DFT results

ordered Mg0.5Cd0.5S (space group #160) / PBE / mass density 3.395 g/cm^3 / average nearest-neighbor distance 2.498 Å / a 4.112 Å / unit-cell edge length c 40.25 Å / S-site bond length averaged over the 4 nearest neighbours 2.518 Å
AsSb (space group #123) / r2SCAN+rVV10 (remark: doubtful) / avg. Fermi velocity vF 14.60 10⁵ m/s
MgGeSb2 (space group #33), +0.5% isotropic strain within the (001) plane / PET-OMat-S+D3(BJ) (machine-learned potential) / atomic volume 31 Å3/atom
Cd2Hg2S2TeSe (space group Pm), +1.6% uniaxial strain along [001] / PBE / longest Se bond length in the first coordination shell 2.744 Å / mean lateral strain ε_lat -0.552 %